compound & symmetry & system & theory & result \\
\hline
rock-salt TiN & Fm-3m & -1% biaxial strain in the (110) plane & GGA-PBEsol & DOS near E$_{F}$ (about ±0.2 eV) 0.396 states/eV per atom; Fermi-surface average of v$_{F}$ 7.406 10⁵ m/s; E$_{strain}$ 4.358 meV per atom; average in-plane normal stress (+ tensile, − compressive) -6.622 GPa \\
Ga$_{5}$P$_{2}$AsSb$_{2}$ & Cm, No. 8 & - & GGA-PBEsol & conduction-band effective mass 0.04 mₑ \\
FeNbSe$_{4}$ & Cm, No. 8 & -0.5% biaxial strain in the (100) plane & PBE+D3(BJ) & a-axis length 12.70 Å; length of lattice vector b 3.359 Å; c 5.543 Å; density ρ 6.597 g/cm^3; nearest-neighbor distance averaged over all atoms 2.436 Å; min. Fe–1NN distance 2.411 Å \\
hcp zirconium & - & -1.2% biaxial strain in the (0001) plane & GGA-PBEsol & DOS near E$_{F}$ (about ±0.2 eV) 1.040 states/eV per atom; Fermi-surface average of v$_{F}$ 3.402 10⁵ m/s; E$_{strain}$ 2.970 meV per atom; average in-plane normal stress (+ tensile, − compressive) -1.743 GPa \\